compound	system	method	remark	lower estimate of log10 of the relative uptake rate, Co(0001) vs. HfO2, at T = 150 °C	upper limit of the log10 uptake-rate ratio Co(0001)/HfO2 at 150 °C
bare Co(0001) as against amorphous HfO2 with 6.7 × 10¹⁴ OH/cm²	initial uptake of tetrakis(dimethylamido)hafnium after the inhibitor (dimethylamino)trimethylsilane (100 Pa; a full layer wherever it stays), precursor at 10 Pa	transition-state theory on rev-vdW-DF2//r2SCAN+rVV10 (no better than guessing on published processes)	this method missed its lab check on sticking probabilities; first steps on ideal surfaces, not a film's selectivity; one patch of a glass that a learned potential made; the limits are for a further step that takes 1 s or no time; this approach missed its lab check on selectivity; uptake on Co(0001) may be too high; uptake on HfO2 is rough	-6.4	6.5